Computed values

At the r²SCAN level, rhombohedral NbTaLi2O6 (#146) shows a Frohlich coupling (hole) of 3.6 and a Frohlich coupling (electron) of 3.9.
At the r²SCAN level, AgInP2Se6 (P-31c) shows a Frohlich coupling (hole) of 1.6 and a Frohlich coupling (electron) of 0.61.
According to r²SCAN, spinel ZnGa2O4 (Fd-3m) has a Frohlich coupling (hole) of 3.3 and a Frohlich coupling (electron) of 1.1.
According to r²SCAN, orthorhombic Al4Bi2O9 (#55) has a Frohlich coupling (hole) of 4.0 and a Frohlich coupling (electron) of 2.0.
According to r²SCAN, monoclinic ordered Sc0.25Ga0.75N (#8) has a Frohlich coupling (hole) of 1.3 and a Frohlich coupling (electron) of 0.47.
According to r²SCAN, MgInAlF6 (P312) has a Frohlich coupling (hole) of 9.8 and a Frohlich coupling (electron) of 7.6.
According to r²SCAN, monoclinic ordered In0.5Ga1.5O3 (#8) has a Frohlich coupling (hole) of 5.4 and a Frohlich coupling (electron) of 1.5.
According to r²SCAN, orthorhombic V2Mg3O8 (#64) has a Frohlich coupling (hole) of 4.4 and a Frohlich coupling (electron) of 6.0.